DFT-PBEsol run on ordered In0.75Al0.25As (Cm) (remark: doubtful: the gap is so narrow that the bands may be crossed or inverted) finished: calculated lowest direct bandgap = 0.118 eV
HSE06@PBE run on LiZn3SbO6 (R-3c) finished: calculated lowest direct bandgap = 3.268 eV